DFT results

r2SCAN predicts that vacancy-assisted silver migration in tantalum diboride (TaB2) (space group P6/mmm) (on Ta's site, paired with a vacancy of Ta) (remark: this method missed its lab check; the ideal crystal is unstable in this method; an upper bound) has an activation energy for diffusion with a frozen-in vacancy concentration of 5.55 eV.
RPBE on r2SCAN geometries gives vacancy-assisted indium migration in OsAl (space group Pm-3m) (on Os's site, paired with a vacancy of Os) (remark: the same calculation in r2SCAN missed its lab check; an upper bound) an activation energy for diffusion with a frozen-in vacancy concentration of 2.64 eV.
RPBE on r2SCAN geometries gives Ag migration by the vacancy mechanism in TiTaN2 (space group I41/amd) (an ordered alloy, on N's site, paired with a vacancy of N) (remark: the same calculation in r2SCAN missed its lab check) an activation energy for diffusion with a frozen-in vacancy concentration of 2.06 eV.
r2SCAN predicts that vacancy-assisted osmium migration in nickel monoaluminide (NiAl) (space group Pm-3m) (on Ni's site, paired with a vacancy of Ni) (remark: this method missed its lab check) has an activation energy for diffusion with a frozen-in vacancy concentration of 3.92 eV.
optB86b-vdW on r2SCAN geometries gives Ca migration by the vacancy mechanism in TaN (space group P-6m2) (on Ta's site, paired with a vacancy of Ta) (remark: the same calculation in r2SCAN missed its lab check; a structure wasn't relaxed in its final electronic state) an activation energy for diffusion with a frozen-in vacancy concentration of 2.94 eV.
RPBE on r2SCAN geometries gives vacancy-assisted indium migration in RuTi (space group Pm-3m) (on Ru's site, paired with a vacancy of Ru) (remark: the same calculation in r2SCAN missed its lab check; a structure wasn't relaxed in its final electronic state; an upper bound) an activation energy for diffusion with a frozen-in vacancy concentration of 3.77 eV.
PBEsol on r2SCAN geometries gives vacancy-assisted palladium migration in platinum dialuminide (PtAl2) (space group Fm-3m) (on Al's site, paired with a vacancy of Al) (remark: the same calculation in r2SCAN missed its lab check) an activation energy for diffusion with a frozen-in vacancy concentration of 0.92 eV.
r2SCAN predicts that vacancy-assisted sodium migration in palladium silicide (Pd2Si) (space group P-62m) (on Pd's site, paired with a vacancy of Pd) (remark: this method missed its lab check) has an activation energy for diffusion with a frozen-in vacancy concentration of 1.06 eV.
PBEsol on r2SCAN geometries predicts that vacancy-assisted potassium migration in niobium diboride (NbB2) (space group P6/mmm) (on Nb's site, paired with a vacancy of Nb) (remark: the same calculation in r2SCAN missed its lab check) has an activation energy for diffusion with a frozen-in vacancy concentration of 6.39 eV.
optB86b-vdW on r2SCAN geometries predicts that vacancy-assisted palladium migration in titanium disilicide (TiSi2) (space group Cmcm) (on Ti's site, paired with a vacancy of Ti, axes a < c < b) (remark: the same calculation in r2SCAN missed its lab check) has an activation energy for diffusion with a frozen-in vacancy concentration of 3.75 eV.
PBEsol on r2SCAN geometries predicts that vacancy-assisted iron migration in titanium carbide (TiC) (space group Fm-3m) (on C's site, paired with a vacancy of C) (remark: the same calculation in r2SCAN missed its lab check; a lower path may be missing) has an activation energy for diffusion with a frozen-in vacancy concentration of 1.82 eV.
PBEsol on r2SCAN geometries predicts that Sn migration by the vacancy mechanism in NbC (space group Fm-3m) (on Nb's site, paired with a vacancy of Nb) (remark: the same calculation in r2SCAN missed its lab check; the ideal crystal is unstable in this method; an upper bound) has an activation energy for diffusion with a frozen-in vacancy concentration of 5.01 eV.
RPBE on r2SCAN geometries gives titanium-vacancy-assisted migration of titanium-site indium in Ti2CN (space group I4_1/amd) (an ordered alloy) (remark: the same calculation in r2SCAN missed its lab check) an activation energy for diffusion with a frozen-in vacancy concentration of 3.81 eV.
PBEsol on r2SCAN geometries gives vacancy-assisted rhenium migration in molybdenum monocarbide (MoC) (space group P-6m2) (on Mo's site, paired with a vacancy of Mo) (remark: the same calculation in r2SCAN missed its lab check; a structure wasn't relaxed in its final electronic state) an activation energy for diffusion with a frozen-in vacancy concentration of 3.42 eV.
r2SCAN predicts that vacancy-assisted rhodium migration in tungsten disilicide (WSi2) (space group I4/mmm) (on Si's site, paired with a vacancy of Si) (remark: this method missed its lab check; may not be converged with the cell's size; an upper bound) has an activation energy for diffusion with a frozen-in vacancy concentration of 0.60 eV.
r2SCAN predicts that vacancy-assisted scandium migration in hafnium carbide (HfC) (space group Fm-3m) (on Hf's site, paired with a vacancy of Hf) (remark: this method missed its lab check; a lower path may be missing) has an activation energy for diffusion with a frozen-in vacancy concentration of 5.02 eV.
optB86b-vdW on r2SCAN geometries gives vacancy-assisted tantalum migration in ditungsten carbide (W2C) (space group P-31m) (on W's site, paired with a vacancy of W) (remark: the same calculation in r2SCAN missed its lab check) an activation energy for diffusion with a frozen-in vacancy concentration of 2.97 eV.
RPBE on r2SCAN geometries gives vacancy-assisted magnesium migration in Ti2AlC (space group P6_3/mmc) (on Al's site, paired with a vacancy of Al) (remark: the same calculation in r2SCAN missed its lab check) an activation energy for diffusion with a frozen-in vacancy concentration of 0.79 eV.
PBEsol on r2SCAN geometries predicts that vacancy-assisted rhodium migration in hafnium nitride (HfN) (space group Fm-3m) (on Hf's site, paired with a vacancy of Hf) (remark: the same calculation in r2SCAN missed its lab check) has an activation energy for diffusion with a frozen-in vacancy concentration of 2.87 eV.
r2SCAN gives Fe migration by the vacancy mechanism in Ni2Si (space group Pnma) (on Ni's site, paired with a vacancy of Ni, axes b < a < c) (remark: this method missed its lab check) an activation energy for diffusion with a frozen-in vacancy concentration of 1.26 eV.
r2SCAN gives Ir migration by the vacancy mechanism in NbAl3 (space group I4/mmm) (on Al's site, paired with a vacancy of Al) (remark: this method missed its lab check) an activation energy for diffusion with a frozen-in vacancy concentration of 1.93 eV.